CoMnNiPt [#47], -0.75% (001) biaxial strain by r2SCAN → distance from Co to its farthest first-shell neighbor 2.634 Å, ε⊥ (normal to the (001) plane) 0.808 %
CoNi₄Pd [#65], +2.25% (001) biaxial strain by r2SCAN → distance from Co to its farthest first-shell neighbor 2.619 Å, ε⊥ (normal to the (001) plane) -1.808 %
Al₃Co₂Ni [#12], -3% (001) biaxial strain by r2SCAN → distance from Co to its farthest first-shell neighbor 3.012 Å, ε⊥ (normal to the (001) plane) 3.253 %
Co₂Mo [#71] by r2SCAN → distance from Co to its farthest first-shell neighbor 2.685 Å